- SrIrPtGe2 [P4/nmm]: r2SCAN 5d orbital population per Ir atom (occupied states) 8.2, occupied Ir 5d band center relative to the Fermi level -2.97 eV, 5d orbital population per Pt atom (occupied states) 9.1, occupied Pt 5d band center relative to the Fermi level -3.87 eV, 4s orbital population per Ge atom (occupied states) 1.5, occupied Ge 4s band center relative to the Fermi level -9.13 eV
- La3NiWO6S3 [P63/m, No. 176]: r2SCAN D(E_F) 0.086 per eV per atom
- Y3RhAg2 [P-3m1, No. 164]: r2SCAN D(E_F) 0.70 per eV per atom
- ordered Hf2Sn0.5Ge0.5 [P4/mcc, No. 124]: r2SCAN unscreened free-electron (Drude) plasma energy 3.43 eV, minimum unscreened ħω_p over polarizations 2.59 eV, energy of the lowest plasmon mode 16.75 eV, percentage of solar radiation absorbed by an opaque slab 48 %, T_lum (film thickness 10 nm) 28 %, hyperbolic bandwidth 0.00 eV
- LaBSe3 [P21/c, No. 14]: r2SCAN E_hull 99 meV/atom, atomisation energy per atom 4.75 eV atom⁻¹, ρ_calc 5.33 g/cc
- MnGe(BO3)2 [R-3, No. 148]: r2SCAN+U C15 -3.8 GPa
- BeIn2Br4 [P21/m, No. 11]: r2SCAN+rVV10 E_hull 0.0 meV/atom, atomisation energy per atom 3.08 eV atom⁻¹, ρ_calc 4.48 g/cc
- BaAg2SiTe4 [I222]: r2SCAN+rVV10 B/G 2.47, compressional wave velocity 2.88 km/s, transverse elastic wave velocity v_t 1.48 km/s, Debye velocity 1.65 km/s, T_D 156 K, κ_ph,min 0.33 W/(m K)
- GaV2Cl6 [C2/m]: r2SCAN+U+rVV10 m_h* (DOS) 8.0 m0, valence band effective density of states N_v at 300 K 5.7e+20 cm⁻³, energy offset ΔE to the next same-spin valence band 0.39 eV
- CsLiY2S4 [Cmcm, No. 63]: r2SCAN+rVV10 m_h* (∥ c) 0.90 m0, m_h* (∥ a) 1.7 m0, hole eff. mass (b direction) 3.4 m0
- CrPu(BO3)2 [R-3, No. 148]: r2SCAN+U magnetic moment 0.8 μB/atom
- Np2MnIr3 [R-3m, No. 166]: r2SCAN interband ε_2 at 3 eV 19, interband ε_2 at 5 eV 10
- C11H9Cl2NO6 [P-1]: r2SCAN+rVV10 shifted to the HSE06 gap theoretical energy difference ΔE (absorption onset minus band gap) 0.02 eV, direct absorption onset at α = 10 μm⁻¹ 3.00 eV, linear absorption coefficient (direct transitions, 589 nm) 0.00 per μm, ideal solar cell efficiency for a 0.5 μm thick absorber with direct absorption only 14.1 %
- CsAg2MoCl8 [P-1, No. 2]: r2SCAN+U+rVV10 5p orbital population per Cs atom (occupied states) 6.0, occupied Cs 5p band center relative to the Fermi level -6.78 eV, 4d orbital population per Ag atom (occupied states) 9.7, occupied Ag 4d band center relative to the Fermi level -2.52 eV, 4d orbital population per Mo atom (occupied states) 4.4, 3p orbital population per Cl atom (occupied states) 5.4
- Sr2(CN2)Cl2 [C2/m, No. 12]: r2SCAN C46 2.2 GPa
- TlInGa2Br8 [I-4m2, No. 119]: r2SCAN+rVV10 m_e* in the ab plane 0.46 m0, electron effective mass along the c axis 47 m0
- Ba2Ag3SnSb4 [P-4m2, No. 115]: r2SCAN+rVV10 5p orbital population per Ba atom (occupied states) 6.0, occupied Ba 5p band center relative to the Fermi level -14.26 eV, 4d orbital population per Ag atom (occupied states) 9.8, occupied Ag 4d band center relative to the Fermi level -5.09 eV, 5s orbital population per Sn atom (occupied states) 1.6, occupied Sn 5s band center relative to the Fermi level -7.35 eV
- K2Li2ThSe4 [C2/m, No. 12]: r2SCAN+rVV10 theoretical minimum direct band gap with spin-orbit coupling 2.54 eV
- Ca3Fe3N5 [P-1, No. 2]: r2SCAN energy offset ΔE to the next same-spin valence band 0.00 eV
- Sc2IrAgC [P4/mmm, No. 123]: r2SCAN average interband dielectric loss factor ε″ over the 800–2500 nm band 30
- AmPN3 [C2221]: r2SCAN electric field gradient V_zz at P 1.71 ×10²¹ V/m², asymmetry parameter of the electric field gradient at P 0.00
- HgNb2Te4 [P3m1, No. 156]: r2SCAN+rVV10 nearest-neighbour Nb–Te distance 2.80 Å, nearest-neighbour Hg–Te distance 3.57 Å
- BaRhSnGe [P4/nmm, No. 129]: r2SCAN colour parameter L* 76, CIELAB red-green coordinate a* 8, b* (CIELAB color) 5, chroma (C*_ab) 9
- LiHgZn2F8 [Cmmm]: HSE06 theoretical band gap 1.4 eV